compound  space group  system  theory  remark  result
Gd3FeAlS7  P6_3  neutral missing sulfur atom (VS) (site 3 of 3), 24-atom cell  GGA-PBEsol  -  cell spin magnetic moment 44 μB; largest local magnetic moment (spin contribution) 6.877 μB
NbVO5  Pnma  Ru substituting for Nb, 1 in 4  WC  doubtful: the moment doesn't fit the electron count, so bands are partly filled on this k-mesh  cell spin magnetic moment 2.5 μB; largest local magnetic moment (spin contribution) 1.337 μB
D019 Ni3In  -  antimony atom occupying an indium lattice site (SbIn), 1 in 6  HSE03  doubtful  cell spin magnetic moment 9.117 μB
In2CuMnS4  I-42m  rhenium atom occupying a manganese lattice site (ReMn), 1 in 4  HSEsol  -  cell spin magnetic moment 14.98 μB; largest local magnetic moment (spin contribution) 4.363 μB
Pb2CoTeO6  C2/m  neutral Pb vacancy, 30-atom cell  r2SCAN+rVV10  -  cell spin magnetic moment 11 μB; largest local magnetic moment (spin contribution) 2.876 μB
CaNi2P2O8  R-3  sodium atom occupying a calcium lattice site (NaCa), 1 in 4  r2SCAN+rVV10  -  cell spin magnetic moment 0.998 μB; largest local magnetic moment (spin contribution) 1.771 μB
Cu2InAlO4  Pmma  neutral missing aluminum atom (VAl), 32-atom cell  GGA-PBEsol  -  cell spin magnetic moment 3 μB; largest local magnetic moment (spin contribution) 0.277 μB
kesterite-type Cu2ZnSnSe4  -  molybdenum atom occupying a tin lattice site (MoSn), 1 in 4  r²SCAN  -  cell spin magnetic moment 2 μB; largest local magnetic moment (spin contribution) 1.501 μB
Li2MgSi  F-43m  neutral missing lithium atom (VLi) (next to 4 Li and 4 Mg), 64-atom cell  MVS  doubtful  cell spin magnetic moment 1 μB
MgZnSn3O8  Cm  neutral zinc-on-tin antisite defect (ZnSn) (site 2 of 2), 26-atom cell  DFT-LDA  -  cell spin magnetic moment 2 μB; largest local magnetic moment (spin contribution) 0.376 μB
SeS  P1  antimony atom occupying a selenium lattice site (SbSe) (site 1 of 3), 1 in 12  rVV10  doubtful  cell spin magnetic moment 0.333 μB; largest local magnetic moment (spin contribution) 0.087 μB
ilmenite-type ZnGeO3  R-3  Au substituting for Zn, 1 in 8  GGA-PBEsol  -  cell spin magnetic moment 1 μB; largest local magnetic moment (spin contribution) 0.506 μB
Sr3LaFe4O12  Im-3m  neutral C interstitial, 40-atom cell  mBEEF  doubtful  cell spin magnetic moment 33.01 μB
Cu2ZnSiSe4  Pmn21  As substituting for Si, 1 in 4  GGA-PBEsol  doubtful  cell spin magnetic moment 0.297 μB; largest local magnetic moment (spin contribution) 0.030 μB
K2BC3N3  Fdd2  S substituting for N (4-fold site), 1 in 12  r²SCAN  -  cell spin magnetic moment 1 μB; largest local magnetic moment (spin contribution) 0.321 μB
VNbO4  C2/c  nickel atom occupying a vanadium lattice site (Ni_V), 1 in 4  r2SCAN+rVV10  -  cell spin magnetic moment 7 μB; largest local magnetic moment (spin contribution) 1.648 μB
Si2N2O  Cmc21  Mn substituting for Si, 1 in 16  r²SCAN  -  cell spin magnetic moment 3 μB; largest local magnetic moment (spin contribution) 2.459 μB
Sr2FeAs2O6  C2/m  neutral missing strontium atom (VSr), 33-atom cell  GGA-PBEsol  -  cell spin magnetic moment 14 μB; largest local magnetic moment (spin contribution) 3.781 μB
Ru3Ir2Co  P-3m1  platinum atom occupying an iridium lattice site (PtIr), 5.56% Pt  r²SCAN  doubtful  cell spin magnetic moment 22.59 μB
triclinic CuWO4  P-1  cadmium atom occupying a tungsten lattice site (CdW), 1 in 4  SCAN+rVV10  not the ground state  cell spin magnetic moment 2 μB; largest local magnetic moment (spin contribution) 0.977 μB
SnGe3O8  C2/m  V substituting for Ge (site 2 of 2), 1 in 9  r2SCAN+rVV10  -  cell spin magnetic moment 1 μB; largest local magnetic moment (spin contribution) 0.860 μB
MoO3-II  P2_1/m  gold atom occupying a molybdenum lattice site (AuMo), 1 in 8  r2SCAN+rVV10  -  cell spin magnetic moment 1 μB; largest local magnetic moment (spin contribution) 0.847 μB
zircon-type ScVO4  I4_1/amd  selenium atom occupying a vanadium lattice site (Se_V), 1 in 6  MVS  doubtful: the k-mesh, or the interpolation on it, may be too coarse  cell spin magnetic moment 0.110 μB; largest local magnetic moment (spin contribution) 0.018 μB
Al2TeSe  P3m1  germanium atom occupying an aluminum lattice site (GeAl) (site 2 of 4), 1 in 16  r2SCAN+D3(BJ)  doubtful: the moment doesn't fit the electron count, so bands are partly filled on this k-mesh  cell spin magnetic moment 0.556 μB; largest local magnetic moment (spin contribution) 0.120 μB